Ni4V2Ge5 [Ibam] (-1% [100] uniaxial strain) was studied in r2SCAN meta-GGA, where its lattice parameter a equals 6.912 Å, its cell parameter along the b axis equals 17.04 Å, its cell parameter along the c axis equals 5.067 Å, its density equals 7.790 g/cm3, its mean nearest-neighbour distance equals 2.396 Å and its shortest Ge–X distance (X in the first shell) equals 2.337 Å.

Within CAM-B3LYP, CsLaCdS3 [Cmcm] is found to have a computed E_gap of 6.55 eV.

Gd3In5O12 [Ia-3d] was studied in r2SCAN meta-GGA (remark: without LO-TO splitting), where its highest phonon wavenumber at q = 0 (without LO–TO splitting) equals 678 cm^-1.

Within rVV10, PbWS2Se2 [C2/m] is found to have a computed E_gap of 0.00 eV.

Within DFT (PBEsol), Al7Bi3As2Sb2 [R3m] is found to have a formation energy of -0.06 eV per atom.

YGaSn [P6/mmm] was studied in DFT (PBEsol), where its formation energy equals -0.46 eV per atom.

Within DFT (PBEsol), A-type Tb2O3 (+2% biaxial strain in (0001), no Poisson relaxation) is found to have a shortest Tb–X distance (X in the first shell) of 2.241 Å.

Within PBEsol+DMFT, BaCu3O4 [Pm-3n] is found to have a long-time d-shell moment in the paramagnet (maximum over sites) of 0.845 μ_B and a largest instantaneous d-shell magnetic moment of 0.942 μ_B.

InAl7N2As6 [Pmm2] was studied in PET-OMAD-S (machine-learned potential), where its bulk modulus B equals 76 GPa.

RbKSnCl6 [I-4] was studied in r2SCAN meta-GGA, where its formation energy equals -1.74 eV per atom.

Ba2Lu2O5 [C2/m] was studied in DFT (PBEsol), where its formation energy equals -3.15 eV per atom.

Within DFT (PBEsol), CuPd5Cd2 [I4/mmm] is found to have a DOS within ~0.2 eV of EF of 0.620 states/eV per atom.